RuCo2O4 (space group No. 74), -1% uniaxial strain along [010]
functional: DFT (PBE)
density of states within about 0.4 eV of the Fermi level: 0.554 states/eV per atom
spin polarisation near the Fermi level: -13.65 %
largest spin moment on one atom: 2.149 μB
energy relative to the unstrained cell: 0.658 meV/atom
uniaxial stress, positive in tension: -2.031 GPa

Bi (space group No. 225)
functional: r2SCAN meta-GGA
density of states within about 0.4 eV of the Fermi level: 0.717 states/eV per atom
energy relative to the Pm-3m structure: 230.5 meV/atom

Ni4Pt3Ge3Si (space group No. 156), +0.8% biaxial strain in the (0001) plane
functional: r2SCAN meta-GGA
density of states within about 0.4 eV of the Fermi level: 0.418 states/eV per atom

MoTi3S7Se (space group No. 156), +3.6% uniaxial strain along [11-20]
functional: r2SCAN meta-GGA
remark: doubtful
density of states within about 0.4 eV of the Fermi level: 0.230 states/eV per atom

Fe6NbGe6 (space group No. 191), no spin
functional: revPBE
remark: doubtful
density of states within about 0.4 eV of the Fermi level: 1.474 states/eV per atom

TiZr2NbSi8 (space group No. 38)
functional: r2SCAN meta-GGA
density of states within about 0.4 eV of the Fermi level: 0.348 states/eV per atom

Ir3Ge7-type Mo3Sb7, at 3 GPa
functional: PW91
remark: doubtful
density of states within about 0.4 eV of the Fermi level: 0.720 states/eV per atom

GaNi4CuSe8 (space group No. 216), +1.5% biaxial strain in the (110) plane, other dimensions held
functional: DFT (PBE)
density of states within about 0.4 eV of the Fermi level: 0.596 states/eV per atom